{"formula": "orthorhombic bismuth sulfide", "case": "+3% (100) biaxial strain", "xc": "r2SCAN+rVV10", "hole mass (harmonic mean over directions) [m_e]": 2.132}